DFT results

| Formula | Space group | Case | Method | Result |
|---|---|---|---|---|
| orthorhombic AgHSe | Aem2 | - | PET-OMat-S+D3(BJ) (machine-learned potential) | lowest optical phonon at the zone centre (negative if imaginary) 45.33 cm⁻¹ |
| tetragonal ordered ZnIn₀.₅Ga₀.₅ | P4/mmm | - | SG4 | lowest optical phonon at the zone centre (negative if imaginary) 30.96 cm⁻¹ |
| rhombohedral Ni₃Co | R-3m | +1.6% (0001) biaxial strain | DFT (r2SCAN) | lowest optical phonon at the zone centre (negative if imaginary) 105.2 cm⁻¹ |
| cubic Sn₂Rh | Fm-3m | +2% biaxial strain in (001), no Poisson relaxation | HISS | lowest optical phonon at the zone centre (negative if imaginary) 128.7 cm⁻¹ |
| trigonal B₃GaP₄ | P3m1 | - | MACE-MPA-0 (machine-learned potential) | lowest optical phonon at the zone centre (negative if imaginary) 91.61 cm⁻¹ |
| monoclinic ordered In₀.₂₅Ga₀.₇₅P₀.₇₅Sb₀.₂₅ | Pm | strained +6.75% in shear between [010] and [100] | DFT (r2SCAN) | lowest optical phonon at the zone centre (negative if imaginary) 50.72 cm⁻¹ |
| HgZn4SeTe4 | R3m | - | DFT (r2SCAN) | lowest optical phonon at the zone centre (negative if imaginary) 20.06 cm⁻¹; lattice thermal conductivity across the c axis at 300 K 2.358 W/(m K) |
| trigonal HfY₂N₃ | P-3m1 | - | DFT (PBEsol) | lowest optical phonon at the zone centre (negative if imaginary) 109.2 cm⁻¹; resistivity from phonons at 300 K (in the basal plane) 13.16 μΩ cm; resistivity from phonons at 300 K (along c) 16.13 μΩ cm; electron-phonon coupling constant λ 0.357; electrons' mean free path at 300 K 11.60 nm |
| tetragonal PtTeO₄ | I-4 | - | PET-MAD-S 1.6 (machine-learned potential) | lowest optical phonon at the zone centre (negative if imaginary) 144.6 cm⁻¹ |
| rhombohedral AuBa₂As | R-3m | - | DFT (PBEsol) | lowest optical phonon at the zone centre (negative if imaginary) 57.46 cm⁻¹ |
| orthorhombic InLaO₃ | - | -1.5% strain applied along the [100] axis | DFT (r2SCAN) | lowest optical phonon at the zone centre (negative if imaginary) 74.53 cm⁻¹; mean electronic relative permittivity 4.472; long-wavelength refractive index (mean over directions) 2.115 |
| orthorhombic AlGa₃Sb₃N | Pmm2 | - | PET-OMat-S (machine-learned potential) | lowest optical phonon at the zone centre (negative if imaginary) 46.91 cm⁻¹ |